Experimentally, the interface of GaAs with ZnSe has a conduction band offset of 150 meV (ZnSe's edge is the higher, film, MBE ZnSe on n-type GaAs; varies with growth conditions, tunable pump photoreflectance). Within HSE06 with spin–orbit coupling, ZnSe/GaAs on a (110) GaAs substrate (remark: this method failed a lab check: barrier for electrons) is found to have a conduction band offset ΔE_c (positive if lower in the first layer) of -0.0570 eV.

In0.625Al0.0625Ga0.3125As/In0.5625Al0.4375P on InP(001) was studied in HSE06 with spin–orbit coupling, where its conduction band offset ΔE_c (positive if lower in the first layer) equals 0.687 eV, its valence band offset ΔE_v (positive if lower in the second layer) equals 0.522 eV, its computed band gap E_g of the first layer equals 0.630 eV and its computed band gap E_g of the second layer equals 1.84 eV.

β-Ga1.75Al0.25O3/β-Ga0.5Al1.5O3 on a (010) β-Ga0.5Al1.5O3 substrate was studied in a dielectric-dependent hybrid with spin–orbit coupling, where its conduction band offset ΔE_c (positive if lower in the first layer) equals 1.34 eV, its computed band gap E_g of the first layer equals 5.53 eV and its computed band gap E_g of the second layer equals 7.06 eV.

Within HSE06 with spin–orbit coupling, In₀.₂₅Ga₀.₇₅As₀.₄₃₇₅P₀.₅₆₂₅/In₀.₂₅Al₀.₆₂₅Ga₀.₁₂₅As₀.₁₈₇₅P₀.₈₁₂₅ on a (001) GaAs substrate is found to have a conduction band offset ΔE_c (positive if lower in the first layer) of -0.00485 eV, a valence band offset ΔE_v (positive if lower in the second layer) of 0.431 eV, a computed band gap E_g of the first layer of 1.60 eV and a computed band gap E_g of the second layer of 2.02 eV.

In₀.₃₁₂₅Ga₀.₆₈₇₅As₀.₁₈₇₅Sb₀.₈₁₂₅/Ga₀.₅In₀.₅Sb on a (001) GaSb substrate was studied in HSE06 with spin–orbit coupling, where its conduction band offset ΔE_c (positive if lower in the first layer) equals 0.217 eV, its valence band offset ΔE_v (positive if lower in the second layer) equals -0.181 eV, its computed band gap E_g of the first layer equals 0.292 eV and its computed band gap E_g of the second layer equals 0.328 eV.

Within HSE06 with spin–orbit coupling, In0.8125Ga0.1875As/In0.625Ga0.375P on InP(001) is found to have a conduction band offset ΔE_c (positive if lower in the first layer) of 0.534 eV, a valence band offset ΔE_v (positive if lower in the second layer) of 0.379 eV, a computed band gap E_g of the first layer of 0.421 eV and a computed band gap E_g of the second layer of 1.33 eV.

Within HSE06 with spin–orbit coupling, In₀.₄₃₇₅Ga₀.₅₆₂₅As₀.₉₃₇₅Sb₀.₀₆₂₅/Al₀.₁₂₅Ga₀.₈₇₅As₀.₆₂₅Sb₀.₃₇₅ on a (001) InP substrate is found to have a conduction band offset ΔE_c (positive if lower in the first layer) of 0.465 eV, a valence band offset ΔE_v (positive if lower in the second layer) of -0.195 eV, a computed band gap E_g of the first layer of 0.539 eV and a computed band gap E_g of the second layer of 0.809 eV.

InP₀.₀₆₂₅As₀.₉₃₇₅/Al₀.₆₂₅In₀.₃₇₅As on a (001) InAs₀.₅P₀.₅ substrate was studied in HSE06 with spin–orbit coupling, where its conduction band offset ΔE_c (positive if lower in the first layer) equals 0.787 eV, its valence band offset ΔE_v (positive if lower in the second layer) equals 0.237 eV, its computed band gap E_g of the first layer equals 0.375 eV and its computed band gap E_g of the second layer equals 1.40 eV.

Al0.25Ga0.75N/In0.125Ga0.875N on GaN(10−10) was studied in HSE06 with spin–orbit coupling, where its conduction band offset ΔE_c (positive if lower in the first layer) equals -0.544 eV, its computed band gap E_g of the first layer equals 3.62 eV and its computed band gap E_g of the second layer equals 2.77 eV.

Within HSE06 with spin–orbit coupling, InAs/In0.5Al0.5As0.8125Sb0.1875 on AlSb(001) is found to have a conduction band offset ΔE_c (positive if lower in the first layer) of 0.614 eV, a valence band offset ΔE_v (positive if lower in the second layer) of -0.00267 eV, a computed band gap E_g of the first layer of 0.175 eV and a computed band gap E_g of the second layer of 0.787 eV.

Within HSE06 with spin–orbit coupling, In₀.₈₁₂₅Ga₀.₁₈₇₅As₀.₈₇₅Sb₀.₁₂₅/AlSb on a (001) InAs substrate is found to have a conduction band offset ΔE_c (positive if lower in the first layer) of 1.33 eV, a valence band offset ΔE_v (positive if lower in the second layer) of -0.0846 eV, a computed band gap E_g of the first layer of 0.177 eV and a computed band gap E_g of the second layer of 1.42 eV.

Within HSE06 with spin–orbit coupling, Ga0.4375In0.5625As/Ga0.6875In0.3125As on a (001) Ga0.6875In0.3125As substrate is found to have a conduction band offset ΔE_c (positive if lower in the first layer) of 0.0725 eV, a valence band offset ΔE_v (positive if lower in the second layer) of 0.0818 eV, a computed band gap E_g of the first layer of 0.639 eV and a computed band gap E_g of the second layer of 0.793 eV.

Within HSE06 with spin–orbit coupling, Ga₀.₅In₀.₅As/Al₀.₂₅In₀.₇₅P on a (001) In₀.₃₇₅Ga₀.₆₂₅As substrate is found to have a conduction band offset ΔE_c (positive if lower in the first layer) of 0.596 eV, a valence band offset ΔE_v (positive if lower in the second layer) of 0.598 eV, a computed band gap E_g of the first layer of 0.708 eV and a computed band gap E_g of the second layer of 1.90 eV.

Within HSE06 with spin–orbit coupling, In₀.₅Ga₀.₅As₀.₉₃₇₅Sb₀.₀₆₂₅/Al₀.₅Ga₀.₅As₀.₃₇₅Sb₀.₆₂₅ on a (001) InP substrate is found to have a conduction band offset ΔE_c (positive if lower in the first layer) of 1.02 eV, a valence band offset ΔE_v (positive if lower in the second layer) of -0.236 eV, a computed band gap E_g of the first layer of 0.562 eV and a computed band gap E_g of the second layer of 1.34 eV.

Al₀.₀₆₂₅Ga₀.₉₃₇₅As₀.₄₃₇₅Sb₀.₅₆₂₅/In₀.₅₆₂₅Al₀.₁₈₇₅Ga₀.₂₅As on a (001) InP substrate was studied in HSE06 with spin–orbit coupling, where its conduction band offset ΔE_c (positive if lower in the first layer) equals -0.402 eV, its valence band offset ΔE_v (positive if lower in the second layer) equals 0.507 eV, its computed band gap E_g of the first layer equals 0.777 eV and its computed band gap E_g of the second layer equals 0.882 eV.

Si₀.₅Ge₀.₄₀₆₂₅Sn₀.₀₉₃₇₅/Ge₀.₃₁₂₅Si₀.₆₈₇₅ on a (001) Si₀.₇₅Ge₀.₂₅ substrate was studied in HSE06 with spin–orbit coupling, where its conduction band offset ΔE_c (positive if lower in the first layer) equals -0.0264 eV, its valence band offset ΔE_v (positive if lower in the second layer) equals 0.421 eV, its computed band gap E_g of the first layer equals 0.615 eV and its computed band gap E_g of the second layer equals 1.01 eV.

BaZrO3/BaSnO3 on BaZrO3(001) was studied in a dielectric-dependent hybrid with spin–orbit coupling (remark: this method failed a lab check: barrier for electrons), where its conduction band offset ΔE_c (positive if lower in the first layer) equals -2.61 eV.

Within HSE06 with spin–orbit coupling, In₀.₂₅Ga₀.₇₅As₀.₇₅Sb₀.₂₅/In₀.₁₂₅Al₀.₆₂₅Ga₀.₂₅As₀.₅Sb₀.₅ on a (001) InP substrate is found to have a conduction band offset ΔE_c (positive if lower in the first layer) of 0.823 eV, a valence band offset ΔE_v (positive if lower in the second layer) of 0.167 eV, a computed band gap E_g of the first layer of 0.534 eV and a computed band gap E_g of the second layer of 1.52 eV.

Within a dielectric-dependent hybrid with spin–orbit coupling, CaSnO₃/PbTi₀.₂₅Sn₀.₇₅O₃ on a (001) GdScO₃ substrate (remark: this method failed a lab check: barrier for electrons) is found to have a conduction band offset ΔE_c (positive if lower in the first layer) of -0.241 eV.

Within HSE06 with spin–orbit coupling, Ga₀.₄₃₇₅In₀.₅₆₂₅As/In₀.₂₅Al₀.₇₅As₀.₇₅Sb₀.₂₅ on a (001) InP substrate is found to have a conduction band offset ΔE_c (positive if lower in the first layer) of 0.898 eV, a valence band offset ΔE_v (positive if lower in the second layer) of 0.0902 eV, a computed band gap E_g of the first layer of 0.601 eV and a computed band gap E_g of the second layer of 1.59 eV.

Within HSE06 with spin–orbit coupling, Ga₀.₇₅In₀.₂₅As/Ga₀.₅Al₀.₅As on a (001) GaAs substrate is found to have a conduction band offset ΔE_c (positive if lower in the first layer) of 0.613 eV, a valence band offset ΔE_v (positive if lower in the second layer) of 0.394 eV, a computed band gap E_g of the first layer of 0.950 eV and a computed band gap E_g of the second layer of 1.96 eV.

In0.5625Al0.1875Ga0.25As/GaAs0.25Sb0.75 on InP(001) was studied in HSE06 with spin–orbit coupling, where its conduction band offset ΔE_c (positive if lower in the first layer) equals 0.468 eV, its valence band offset ΔE_v (positive if lower in the second layer) equals -0.715 eV, its computed band gap E_g of the first layer equals 0.882 eV and its computed band gap E_g of the second layer equals 0.634 eV.

In₀.₃₇₅Ga₀.₆₂₅As₀.₇₅P₀.₂₅/In₀.₃₇₅Al₀.₃₁₂₅Ga₀.₃₁₂₅P on a (001) GaAs substrate was studied in HSE06 with spin–orbit coupling, where its conduction band offset ΔE_c (positive if lower in the first layer) equals 0.340 eV, its valence band offset ΔE_v (positive if lower in the second layer) equals 0.660 eV, its computed band gap E_g of the first layer equals 1.10 eV and its computed band gap E_g of the second layer equals 2.10 eV.

Within HSE06 with spin–orbit coupling, GaSb/Al₀.₉₃₇₅In₀.₀₆₂₅As on a (001) In₀.₅₅₅Ga₀.₄₄₅As substrate is found to have a conduction band offset ΔE_c (positive if lower in the first layer) of -0.245 eV, a valence band offset ΔE_v (positive if lower in the second layer) of 1.24 eV, a computed band gap E_g of the first layer of 0.653 eV and a computed band gap E_g of the second layer of 1.65 eV.

Al₀.₉₃₇₅In₀.₀₆₂₅As/Al₀.₁₈₇₅Ga₀.₈₁₂₅As₀.₀₆₂₅Sb₀.₉₃₇₅ on a (001) InP substrate was studied in HSE06 with spin–orbit coupling, where its conduction band offset ΔE_c (positive if lower in the first layer) equals 0.278 eV, its valence band offset ΔE_v (positive if lower in the second layer) equals -1.12 eV, its computed band gap E_g of the first layer equals 1.66 eV and its computed band gap E_g of the second layer equals 0.817 eV.

In₀.₆₂₅Al₀.₂₅Ga₀.₁₂₅As/In₀.₁₈₇₅Al₀.₈₁₂₅As₀.₇₅Sb₀.₂₅ on a (001) InP substrate was studied in HSE06 with spin–orbit coupling, where its conduction band offset ΔE_c (positive if lower in the first layer) equals 0.699 eV, its valence band offset ΔE_v (positive if lower in the second layer) equals 0.00818 eV, its computed band gap E_g of the first layer equals 0.924 eV and its computed band gap E_g of the second layer equals 1.63 eV.

In0.3125Ga0.6875N/Al0.75Ga0.25N on In0.0625Ga0.9375N(0001) was studied in HSE06 with spin–orbit coupling, where its conduction band offset ΔE_c (positive if lower in the first layer) equals 1.72 eV, its computed band gap E_g of the first layer equals 1.96 eV and its computed band gap E_g of the second layer equals 4.41 eV.

In₀.₅₆₂₅Al₀.₁₂₅Ga₀.₃₁₂₅As/Al₀.₄₃₇₅In₀.₅₆₂₅As on a (001) InP substrate was studied in HSE06 with spin–orbit coupling, where its conduction band offset ΔE_c (positive if lower in the first layer) equals 0.352 eV, its valence band offset ΔE_v (positive if lower in the second layer) equals 0.171 eV, its computed band gap E_g of the first layer equals 0.771 eV and its computed band gap E_g of the second layer equals 1.29 eV.

In0.375Ga0.625As/In0.875Ga0.125P on In0.375Al0.625As(001) was studied in HSE06 with spin–orbit coupling, where its conduction band offset ΔE_c (positive if lower in the first layer) equals 0.278 eV, its valence band offset ΔE_v (positive if lower in the second layer) equals 0.443 eV, its computed band gap E_g of the first layer equals 0.726 eV and its computed band gap E_g of the second layer equals 1.45 eV.

Within HSE06 with spin–orbit coupling, Ge₀.₉₆₈₇₅Si₀.₀₃₁₂₅/Cd₀.₈₁₂₅Zn₀.₁₈₇₅S on a (110) Ge substrate (remark: this method failed a lab check: barrier for electrons) is found to have a conduction band offset ΔE_c (positive if lower in the first layer) of -0.402 eV.

Within a dielectric-dependent hybrid with spin–orbit coupling, PbGe₀.₇₅Hf₀.₂₅O₃/NaSbO₃ on a (001) SrTiO₃ substrate (remark: this method failed a lab check: barrier for electrons) is found to have a conduction band offset ΔE_c (positive if lower in the first layer) of -1.30 eV.

Ge₀.₉₆₈₇₅Si₀.₀₃₁₂₅/Sn₀.₀₆₂₅Si₀.₉₃₇₅ on a (001) Si₀.₃₇₅Ge₀.₆₂₅ substrate was studied in HSE06 with spin–orbit coupling, where its conduction band offset ΔE_c (positive if lower in the first layer) equals -0.570 eV, its valence band offset ΔE_v (positive if lower in the second layer) equals 0.626 eV, its computed band gap E_g of the first layer equals 0.729 eV and its computed band gap E_g of the second layer equals 0.784 eV.